With revPBE, we obtain for a (0001)-oriented film of Ru2Ir (t_film ≈ 13 Å, surface ∥ parent {111}_cubic, outermost Ru → Ag) a density of states within about 0.2 eV of the Fermi level of 0.757 states/eV per atom.

Calculations on the (11-20) facet of hexagonal ordered WGe0.5Si0.5 [P-6m2] (7.8 Å thick) with PBEsol yield a density of states within about 0.2 eV of the Fermi level of 0.708 states/eV per atom.

Calculations on the (100) surface of MnP-type NiSi [Pnma] (10.4 Å film) with revPBE yield a density of states within about 0.2 eV of the Fermi level of 0.394 states/eV per atom.

With PBE, we obtain for the (11-20) facet of trigonal Hf4Al2CN [P-3m1] (4.8 Å thick) a density of states within about 0.2 eV of the Fermi level of 0.648 states/eV per atom.

With PBE, we obtain for rammelsbergite (NiAs2) [Pnnm] a density of states within about 0.2 eV of the Fermi level of 0.426 states/eV per atom.

With PBE, we obtain for hexagonal MoRu [P-6m2] a density of states within about 0.2 eV of the Fermi level of 0.888 states/eV per atom and a mean Fermi velocity of 5.180 10⁵ m/s.

With PBE, we obtain for the (100) facet of tetragonal HfWO4 [I-4m2] (4.0 Å thick) a density of states within about 0.2 eV of the Fermi level of 0.537 states/eV per atom.

Calculations on the (110) facet of tetragonal lanthanum carbide (5.5 Å thick) with r2SCAN yield a density of states within about 0.2 eV of the Fermi level of 0.284 states/eV per atom.

With PBEsol, we obtain for the (110) facet of tetragonal FeB (iron monoboride) [I4_1/amd] (5.1 Å thick) a density of states within about 0.2 eV of the Fermi level of 0.669 states/eV per atom, a spin polarisation near the Fermi level of -38.60 % and a largest spin moment on one atom of 1.875 μB.

Calculations on monoclinic ordered PtS0.5Se1.5 [Cm] with PBEsol yield a density of states within about 0.2 eV of the Fermi level of 0.206 states/eV per atom.

With LDA, we obtain for the (111) facet of L12 PtNi3 [Pm-3m] (6.3 Å thick) a density of states within about 0.2 eV of the Fermi level of 1.997 states/eV per atom, a spin polarisation near the Fermi level of -71.86 % and a largest spin moment on one atom of 0.769 μB.

With optB88-vdW, we obtain for RuCuAl4 [I422] a density of states within about 0.2 eV of the Fermi level of 0.487 states/eV per atom.